IrCu8 (space group I4/mmm) (+1.5% [110] uniaxial strain) was studied in r2SCAN+rVV10, where its cell volume per atom equals 11.7 Å^3/atom.

Within DFT (PBEsol), Ag2GaAlO4 (space group Pnnm) is found to have a cell volume per atom of 11.4 Å^3/atom.

Within HSE12s, Nb4Co3Ir5 (space group P2/m) is found to have a net spin moment of 0.44 Bohr magnetons per atom.

ZrNiCuAl (space group F-43m) ((001)-plane biaxial strain: +1.5%) was studied in EAM (force field), where its cell volume per atom equals 15.0 Å^3/atom.